Q: What does LAK on r²SCAN geometries give for 4H-SiC (space group P6₃mc) in which Bi replaces 2.08% of the C atoms (1.0×10²¹ cm⁻³) (charge-neutral periodic doping, hexagonal site bonded to 4 silicon atoms, cell fixed to the undoped r2SCAN lattice, dopant site symmetry 3m, no spin-orbit interaction) (remark: not checked against measurements; another form is close in energy, and other methods may prefer it; its carriers are neither clearly free nor bound; the valence band edge is ill-defined)?
A: The calculated mean energy of the Bi p level in the gap (above the valence band edge) is 0.27 eV, the calculated bottom of the Bi p level in the gap (above the valence band edge) is 0.04 eV, the calculated top of the Bi p level in the gap (above the valence band edge) is 0.47 eV, the in-gap Bi p-level filling is 100 % and the share on Bi of the Bi p level in the gap is 28 %.

Q: What does DFT-r2SCAN give for 3C-SiC (space group F-43m) doped with 1.8×10²¹ cm⁻³ Bi occupying 3.7% of the C sites (periodic dopants in the neutral charge state, lattice vectors of the r2SCAN-relaxed undoped host, spin-orbit effects omitted) (remark: not checked against measurements; the valence band edge is ill-defined)?
A: The calculated mean energy of the Bi p level in the gap (above the valence band edge) is 0.57 eV, the calculated bottom of the Bi p level in the gap (above the valence band edge) is 0.10 eV, the calculated top of the Bi p level in the gap (above the valence band edge) is 1.00 eV, the in-gap Bi p-level filling is 100 % and the share on Bi of the Bi p level in the gap is 30 %.